First-principles data

- trigonal MoWN₂ (P3m1), +5.4% shear deformation between [112̄0] and [11̄00]: PET-MAD-S 1.6 (machine-learned potential) energy relative to the unstrained cell 12.92 meV/atom, shear stress 7.994 GPa
- trigonal Al₂GaScN₄ (P3m1): DFT (PBE) elastic Debye temperature 662.0 K
- SrPbHf2O6 (Pmm2): MACE-MPA-0 (machine-learned potential) bulk modulus 149 GPa
- WTiMo2Se8 (Pmm2): rev-vdW-DF2 volume 20.7 Å³ per atom